With r²SCAN+rVV10, we obtain for AlMe2Cl adsorbed on bare rutile GeO2(110) (coverage 0.93 per nm², intact) (remark: not checked against measurements; depends on the slab's thickness; counts from the monomer, though the vapour can be largely dimers; at best metastable, as a reacted form is lower in r2SCAN+rVV10) an E_ad (negative values indicate attraction to the surface) of -2.38 eV. Calculations on CH3Br adsorbed on Al-terminated Al3Ti(110) with RPBE//rev-vdW-DF2 (remark: the same calculation in rev-vdW-DF2 missed its lab check) yield an adsorption energy, with more negative values meaning stronger binding of 0.02 eV and a formation energy relative to CH₄(g), HBr(g) and H₂(g) of 0.86 eV. With ωB97M-V//r²SCAN+rVV10, we obtain for HCl on β-Si₃N₄(0001) with 6.0 Si-H and 6.0 NH per nm² (coverage 0.67 per nm², intact) (remark: not checked against measurements) an E_ad (negative values indicate attraction to the surface) of -0.27 eV. With RPBE-D3//r²SCAN+rVV10, we obtain for (benzene)(1,3-cyclohexadiene)ruthenium adsorbed on amorphous Al2O3 with 7.2 OH per nm² (coverage 0.90 per nm², intact) (remark: not checked against measurements; one small patch, and a learned potential made the glass; the surface is metastable, as it has a lower form) an E_ad (negative values indicate attraction to the surface) of -0.98 eV. Calculations on OH adsorbed on hydroxylated hexagonal La2O3(0001), with 10.0 OH per nm² (coverage 0.83 per nm², intact) with ωB97M-V//r²SCAN+rVV10 (remark: not checked against measurements; one of several forms of this termination; the surface is metastable, as it has a lower form) yield an E_ad (negative values indicate attraction to the surface) of -1.66 eV. Calculations on SiH4 adsorbed on Si0.5Ge0.5(100), with OH on each dimer's Si and H on its Ge, on alternate sides of the row (coverage 0.82 per nm², intact) with rev-vdW-DF2//r²SCAN+rVV10 (remark: not checked against measurements; one random arrangement of the alloy) yield an E_ad (negative values indicate attraction to the surface) of -0.27 eV. Calculations on hydroxylated monoclinic HfO₂(001) (7.6 bridging OH per nm²) with adsorbed SiCl₄ (coverage 0.95 per nm², intact) with rev-vdW-DF2//r²SCAN+rVV10 (remark: not checked against measurements) yield an E_ad (negative values indicate attraction to the surface) of -1.37 eV. With ωB97M-V//r²SCAN+rVV10, we obtain for SiCl₄ on dried a-SiO₂, free OH density 1.4 × 10¹⁴ cm⁻², with strained, exposed Si (coverage 0.69 per nm², intact) (remark: the same calculation in r2SCAN+rVV10 missed its lab check; one small patch, and a learned potential made the glass; the surface is metastable, as it has a lower form; at best metastable, as a reacted form is lower in r2SCAN+rVV10) an E_ad (negative values indicate attraction to the surface) of -0.62 eV.